Simulation summary

Calculations on MoO2Cl2·H2O [Pmn21] with r2SCAN and r2SCAN+rVV10 yield a high-frequency dielectric constant of 3.57, an ionic dielectric constant of 2.61, an index of refraction of 1.89, a n$_{max}$ − n$_{min}$ of 0.292, a R (below E$_{g}$) of 0.095 and a high-frequency polarizability α$_{∞}$ of 13.2 Å³ per formula unit. With DFT-r2SCAN, we obtain for Sr2PdPtO6 [R-3] a high-frequency dielectric constant of 19.2, an ionic dielectric constant of 32.1, an index of refraction of 4.39, a n$_{max}$ − n$_{min}$ of 0.226, a R (below E$_{g}$) of 0.395 and a high-frequency polarizability α$_{∞}$ of 25.5 Å³ per formula unit. With DFT-HSE06, we obtain for GaInSe$_{2}$Te$_{2}$Zn [P1, #1] a high-frequency dielectric constant of 7.39, an index of refraction of 2.72, a n$_{max}$ − n$_{min}$ of 0.082, a R (below E$_{g}$) of 0.214 and a high-frequency polarizability α$_{∞}$ of 32.7 Å³ per formula unit. Calculations on AuF$_{6}$Ir [P$\bar{1}$, #2] with r2SCAN and HSE06 yield a high-frequency dielectric constant of 3.88, an ionic dielectric constant of 2.81, an index of refraction of 1.97, a n$_{max}$ − n$_{min}$ of 0.513, a R (below E$_{g}$) of 0.107 and a high-frequency polarizability α$_{∞}$ of 13.3 Å³ per formula unit. With DFT-HSE06, we obtain for CrO$_{6}$TeY [P$\bar{3}$1c, #163] a high-frequency dielectric constant of 3.79, an index of refraction of 1.95, a n$_{max}$ − n$_{min}$ of 0.154, a R (below E$_{g}$) of 0.103 and a high-frequency polarizability α$_{∞}$ of 12.7 Å³ per formula unit. With DFT-HSE06, we obtain for BaGa$_{4}$O$_{7}$ [Pmn2$_{1}$, #31] a high-frequency dielectric constant of 3.13, an index of refraction of 1.77, a n$_{max}$ − n$_{min}$ of 0.013, a R (below E$_{g}$) of 0.077 and a high-frequency polarizability α$_{∞}$ of 16.9 Å³ per formula unit. With r2SCAN and HSE06, we obtain for AgCuScF6 [C2/c] a high-frequency dielectric constant of 2.31, an ionic dielectric constant of 4.94, an index of refraction of 1.52, a n$_{max}$ − n$_{min}$ of 0.067, a R (below E$_{g}$) of 0.043 and a high-frequency polarizability α$_{∞}$ of 9.39 Å³ per formula unit. With r2SCAN and r2SCAN+rVV10, we obtain for Rb2SiAs2 [Ibam] a high-frequency dielectric constant of 5.48, an ionic dielectric constant of 3.41, an index of refraction of 2.34, a n$_{max}$ − n$_{min}$ of 0.541, a R (below E$_{g}$) of 0.161 and a high-frequency polarizability α$_{∞}$ of 22.6 Å³ per formula unit. With DFT-r2SCAN, we obtain for AlGeP [P3m1] a high-frequency dielectric constant of 9.80, an ionic dielectric constant of 1.57, an index of refraction of 3.13, a n$_{max}$ − n$_{min}$ of 0.079, a R (below E$_{g}$) of 0.266 and a high-frequency polarizability α$_{∞}$ of 11.4 Å³ per formula unit. Calculations on zircon-type CrEuO$_{4}$ with DFT-HSE06 yield a high-frequency dielectric constant of 5.88, an index of refraction of 2.42, a n$_{max}$ − n$_{min}$ of 0.699, a R (below E$_{g}$) of 0.173 and a high-frequency polarizability α$_{∞}$ of 12.6 Å³ per formula unit. Calculations on Lu$_{2}$MoO$_{6}$ [I$\bar{4}$2m, #121] with DFT-HSE06 yield a high-frequency dielectric constant of 3.76, an index of refraction of 1.94, a n$_{max}$ − n$_{min}$ of 0.023, a R (below E$_{g}$) of 0.102 and a high-frequency polarizability α$_{∞}$ of 13.9 Å³ per formula unit. Calculations on perovskite barium hafnium sulfide with DFT-r2SCAN yield a high-frequency dielectric constant of 6.27, an ionic dielectric constant of 14.9, an index of refraction of 2.50, a n$_{max}$ − n$_{min}$ of 0.221, a R (below E$_{g}$) of 0.184 and a high-frequency polarizability α$_{∞}$ of 18.6 Å³ per formula unit. With DFT-HSE06, we obtain for Ba$_{3}$Ge$_{2}$MnO$_{8}$ [P$\bar{3}$m1, #164] a high-frequency dielectric constant of 3.48, an index of refraction of 1.87, a n$_{max}$ − n$_{min}$ of 0.062, a R (below E$_{g}$) of 0.091 and a high-frequency polarizability α$_{∞}$ of 23.3 Å³ per formula unit. Calculations on Zn(HSeO$_{3}$)$_{2}$·2H$_{2}$O [P2$_{1}$/c, #14] with DFT-HSE06 yield a high-frequency dielectric constant of 2.83, an index of refraction of 1.68, a n$_{max}$ − n$_{min}$ of 0.095, a R (below E$_{g}$) of 0.065 and a high-frequency polarizability α$_{∞}$ of 15.6 Å³ per formula unit. Calculations on I$_{6}$O$_{18}$Rb$_{2}$Zr [R$\bar{3}$, #148] with DFT-r2SCAN yield a high-frequency dielectric constant of 3.74, an ionic dielectric constant of 10.1, an index of refraction of 1.93, a n$_{max}$ − n$_{min}$ of 0.015, a R (below E$_{g}$) of 0.101 and a high-frequency polarizability α$_{∞}$ of 51.6 Å³ per formula unit. With DFT-HSE06, we obtain for CuGa2AsTe2 [I-4m2] a high-frequency dielectric constant of 10.3, an index of refraction of 3.21, a n$_{max}$ − n$_{min}$ of 0.070, a R (below E$_{g}$) of 0.276 and a high-frequency polarizability α$_{∞}$ of 27.5 Å³ per formula unit. With DFT-r2SCAN, we obtain for HgS$_{2}$Zn [Pmn2$_{1}$, #31] a high-frequency dielectric constant of 6.89, an ionic dielectric constant of 6.66, an index of refraction of 2.62, a n$_{max}$ − n$_{min}$ of 0.079, a R (below E$_{g}$) of 0.201 and a high-frequency polarizability α$_{∞}$ of 14.3 Å³ per formula unit. With DFT-HSE06, we obtain for AgBa$_{2}$F$_{8}$ [Immm, #71] a high-frequency dielectric constant of 2.87, an index of refraction of 1.69, a n$_{max}$ − n$_{min}$ of 0.318, a R (below E$_{g}$) of 0.066 and a high-frequency polarizability α$_{∞}$ of 15.5 Å³ per formula unit. Calculations on LiMgPO$_{4}$ (lithium magnesium phosphate) [Pnma, #62] with DFT-HSE06 yield a high-frequency dielectric constant of 2.55, an index of refraction of 1.60, a n$_{max}$ − n$_{min}$ of 0.019, a R (below E$_{g}$) of 0.053 and a high-frequency polarizability α$_{∞}$ of 5.66 Å³ per formula unit. With r2SCAN+U and HSE06, we obtain for Fe$_{3}$H$_{2}$O$_{10}$P$_{2}$ [P2$_{1}$/c, #14] a high-frequency dielectric constant of 3.79, an ionic dielectric constant of 5.96, an index of refraction of 1.95, a n$_{max}$ − n$_{min}$ of 0.178, a R (below E$_{g}$) of 0.103 and a high-frequency polarizability α$_{∞}$ of 20.6 Å³ per formula unit. Measurements on it find a refractive index of 1.81 (barbosalite, at 589 nm, mean index, natural mineral, minor Mn). With r2SCAN+U and HSE06, we obtain for KMnNaO$_{2}$ [Cccm, #66] a high-frequency dielectric constant of 3.10, an ionic dielectric constant of 9.54, an index of refraction of 1.76, a n$_{max}$ − n$_{min}$ of 0.057, a R (below E$_{g}$) of 0.076 and a high-frequency polarizability α$_{∞}$ of 7.60 Å³ per formula unit. With r2SCAN+U+rVV10 and HSE06, we obtain for F$_{8}$OW$_{2}$ [P1, #1] a high-frequency dielectric constant of 3.03, an ionic dielectric constant of 3.61, an index of refraction of 1.74, a n$_{max}$ − n$_{min}$ of 0.512, a R (below E$_{g}$) of 0.073 and a high-frequency polarizability α$_{∞}$ of 14.0 Å³ per formula unit. Calculations on Pr2Mn2O3Se2 [I4/mmm] with DFT-HSE06 yield a high-frequency dielectric constant of 5.95, an index of refraction of 2.44, a n$_{max}$ − n$_{min}$ of 0.113, a R (below E$_{g}$) of 0.175 and a high-frequency polarizability α$_{∞}$ of 23.7 Å³ per formula unit. With DFT-HSE06, we obtain for apatite-type Ba$_{10}$O$_{24}$P$_{6}$S a high-frequency dielectric constant of 2.89, an index of refraction of 1.70, a n$_{max}$ − n$_{min}$ of 0.009, a R (below E$_{g}$) of 0.067 and a high-frequency polarizability α$_{∞}$ of 64.5 Å³ per formula unit.